Calculated properties

- CaZn2Te3 in Cc, no. 9: ensemble Monte Carlo (on r2SCAN's valleys corrected by HSE06) mean velocity of electrons over their first 50 nm at 100 kV/cm 2.11 10⁷ cm/s, drift velocity of electrons at 100 kV/cm 0.63 10⁷ cm/s
- Ag2GeSeS2 in Cmc21, bands: hse06, direction: fastest, kelvin: 300, field: 100, length: 50, alpha: 1.01: ensemble Monte Carlo (on r2SCAN's valleys corrected by HSE06, with an input set by hand) (remark: with an input chosen by hand) mean velocity of electrons over their first 50 nm at 100 kV/cm 3.50 10⁷ cm/s, electron mobility along the field by Monte Carlo 1100 cm²/(V s)